DFT results

Calculations on the reaction O(surface) + Br2(g) → 2 Br(surface) + 1/2 O2(g) on bromine-modified α-Al₂O₃(11̄02) (1.6 O/nm² of the bare surface replaced, each by 2 Br) (1.22 nm² cell) with HSE06//r2SCAN+rVV10 (remark: not checked against measurements; a rebuilt layer, which a real surface needn't reach) yield an average reaction energy from zero to this coverage of 0.44 eV. Calculations on RuCl₂(CO)₃* → RuCl(CO)₃* + Cl* on Ru(0001) precovered with 3.9 C₂H₅/nm² (1.02 nm² cell) with optB88-vdW//rev-vdW-DF2 (remark: the same calculation in rev-vdW-DF2 missed its lab check on clean surfaces' barriers; the saddle has no imaginary mode on a rigid slab; the layer rearranges into a higher form than its reference, and a lower one may exist) yield a transition-state energy relative to the adsorbed reactant of 0.32 eV, an E_a,app (from the gas-phase reactant) of -4.03 eV and a ΔΔE_TS (covered − clean, each vs. gas phase) of 0.69 eV. Calculations on interstitial Cu at the (112̄2) twin boundary in TaN with the WC structure (most stable site, one solute atom per 0.84 nm²) with r2SCAN meta-GGA yield a minimum Cu-N distance from the solute of 1.93 angstrom, a minimum Cu-Ta distance from the solute of 2.48 angstrom, a net Bader charge of the Cu solute of -0.42 e and a Voronoi atomic volume of segregated Cu of 14.7 Å³. With r2SCAN+rVV10, we obtain for the etch step H(g) → H (on the site's own Si), with the surface's N-Si parted (the first reaction of H• near the Si-N back bond (to *NH) of (*N)2(*NH)SiF) on β-Si3N4(0001) with 6.0 F and 6.0 NH per nm² (1.50 nm² cell) (remark: one edge is a state of the slab's back) a slab HOMO energy vs. vacuum before the reaction step of -6.26 eV and a pre-reaction lowest unoccupied energy level of the slab with respect to vacuum of -1.67 eV. With r2SCAN ΔSCF on r2SCAN+rVV10 geometries, we obtain for an Al atom (in C2H5Al; bonded to C, and to 3 Pt of the surface) of reacted AlEt3 (split into C2H5Al (on Pt) and 2 × C2H5 (on Pt)) on clean Pt(111) (coverage 0.94 per nm²) (remark: its lab check passed, but had no case like this; its calibration, in a metal, may not carry over; other products may be lower) an E_B(Al 2p3/2) (E_F = 0, calibrated to one experimental line) of 72.28 eV. Calculations on atomic oxygen incorporated interstitially just below the (110)-oriented W surface (the most weakly bound atom of an adsorbed layer of 5.3 O atoms/nm² (3 per cell), with the others left on the surface, most stable site 2.15 to 4.3 Å deep) with RPBE on rescaled rev-vdW-DF2 geometries (remark: the same calculation in rev-vdW-DF2 missed its lab check on pure metals; not fully relaxed) yield an energy referenced to oxygen adsorbed on the surface of 4.79 eV. With LAK on r2SCAN geometries, we obtain for an O atom (bonded to 2 Ga and 2 Zn; 2.68 Å from the defect) at an O vacancy (charge 0; the missing O was bonded to 1 In and 2 Ga; nearest metals Ga at 1.6 Å, In at 1.7 Å, Ga at 2.2 Å, Zn at 2.9 Å and In at 3.1 Å) in amorphous In-Ga-Zn oxide (In:Ga:Zn = 2:3:1) (remark: such values missed their lab check; a learned potential made the glass) a ¹⁷O quadrupolar coupling constant C_Q of 2.74 MHz. With DD-r2SCAN, we obtain for a Sb antisite on the Ga site in GaSb (gallium antimonide) (in its lowest form at each charge) (remark: not checked against measurements) an isotropic elastic dipole in charge state 0 (positive for lattice expansion) of 8.5 eV. Calculations on a H–vacancy defect pair (Hᵢ–V_Ga) in GaP (gallium phosphide) (charge -1, spin 1/2, about Cs symmetry, nucleus: P with 3 Ga at 2.35 to 2.36 Å, with the most spin) with HSE06 hybrid DFT yield a net unpaired spin inside the atomic Voronoi polyhedron of 0.599 electrons, a s-orbital spin population in the atom's PAW sphere of 0.025 electrons, an atomic p spin population ρ_p (PAW sphere) of 0.322 electrons and a d-orbital spin population in the atom's PAW sphere of -0.001 electrons. Calculations on a Mg–C defect pair (Mg_Si–C_O) in α-quartz silica (P3₂21) (in its lowest form at each charge) with r2SCAN meta-GGA (remark: the supercell may bias an open shell's anisotropy; depends on the cell's size; not checked against measurements) yield a dE_f/dε_∥ ((001) biaxial strain, tension positive, charge state -1, E_F = E_VBM) of 43 meV/%, a minimum ∂E_form/∂ε over orientations, uniaxial tension along [100] with lateral relaxation, charge state -1, Fermi level at E_v of -75 meV/% and a maximum strain derivative of the defect formation energy over orientations, uniaxial tension along [100], charge state -1, Fermi level at the VBM of 95 meV/%. With RPBE//rev-vdW-DF2, we obtain for the reaction SiHCl3* → SiHCl2* + Cl* on Si-terminated C54-TiSi2(111) precovered with 3.9 (Cp) per nm² (1.82 nm² cell) (remark: the layer has a lower arrangement that the search missed; the clean surface's cell may differ in width) a ΔΔE_TS (covered − clean, each vs. gas phase) of 2.20 eV. With r2SCAN on HSE06 geometries, we obtain for Mn on Ge's site in diamond-cubic Ge (Fd-3m) (at the measured lattice, charge -1, spin 2, about Cs symmetry, nucleus: Ge with 3 Ge at 2.43 to 2.45 Å and 1 Mn at 2.50 Å, 2.5 Å from the atom with the most spin) a net unpaired spin inside the atomic Voronoi polyhedron of -0.151 electrons. Calculations on substitutional Na on the Mo site in amorphous MoN (mean over sites) with RPBE on r2SCAN geometries (remark: not checked against measurements; a learned potential made the glass; only 2 sites gave a value; sites were chosen for an easy hop of the host's atom) yield a binding energy to a neighboring Mo vacancy (positive = attractive) of 0.97 eV. Calculations on a C atom (in C2H5; bonded to 2 H and C, and to O of the surface) of reacted GaEt3 (split into C4H10Ga (on O) and C2H5CuO (with CuO from the slab, with no bond to the surface)) on pristine Cu₂O(111) (coverage 0.81 per nm²) with HSE06 ΔSCF on r2SCAN+rVV10 geometries (remark: its lab check passed, but had no case like this; another termination may be more stable; the surface is metastable, as it has a lower form; includes a rearrangement of the slab; other products may be lower) yield a binding energy E_b of the carbon 1s level with respect to the vacuum level of the surface without adsorbates (calibrated to one measured line) of 291.00 eV. Calculations on a F–Al defect pair (Fᵢ–Al_Si) in 4H-silicon carbide (4H polytype, charge 0, on the Si site with 4 C at 1.88 to 1.89 Å, atom: C with 1 F at 1.46 Å and 3 Si at 1.86 to 1.88 Å, 1.5 Å from the defect) with HSE06 ΔSCF on r2SCAN geometries (remark: such values missed their lab check) yield a C 1s core-level shift relative to the same site in the perfect crystal of 2.22 eV and a ΔE_B(C 1s) relative to the perfect-crystal C site average of 2.24 eV. Calculations on an O atom (neighbours Zn at 1.98 Å (which has 4 O), Zn at 1.99 Å (4 O), Zn at 2.01 Å (4 O), In at 2.18 Å (3 O); 1.54 Å from the defect) at an O vacancy (charge 0; the missing O was bonded to 1 In, 1 Ga and 2 Zn; nearest metals In at 1.6 Å, Ga at 1.9 Å, Zn at 2.1 Å, Zn at 2.1 Å and Zn at 3.5 Å) in amorphous oxide with a metal composition of In:Ga:Zn = 1:3:6 with LAK ΔSCF on r2SCAN geometries (remark: not checked against measurements; a learned potential made the glass) yield an O 1s binding energy relative to the average for oxygen in the defect-free film of -0.05 eV.